{"compound": "VCoSi", "space_group": "Pnma", "method": "DFT (PBEsol)", "average DOS within approximately ±0.4 eV of the Fermi level [states/eV per atom]": 0.788}
{"compound": "orthorhombic osmium diboride", "system": "neutral interstitial B, supercell size: 24 atoms", "method": "DFT (PBE)", "average DOS within approximately ±0.4 eV of the Fermi level [states/eV per atom]": 0.234}
{"compound": "rock-salt hafnium carbide (110) surface", "system": "film thickness 11.5 Å", "method": "PW91", "remark": "doubtful: it includes the strain energy of another functional's geometry", "surface energy per unit area [J/m2]": 3.6, "measured": "HfC (phase not stated): mean surface energy = 1.825 J/m² (1773 K, multiphase equilibrium)"}
{"compound": "karelianite (vanadium sesquioxide)", "system": "(0001) facet, film thickness 7.2 Å", "method": "DFT (PBE)", "average distance from each atom to its closest neighbor [Å]": 1.879, "film thickness measured between the outermost atomic centers [Å]": 5.967, "shortest interatomic contact [Å]": 1.787}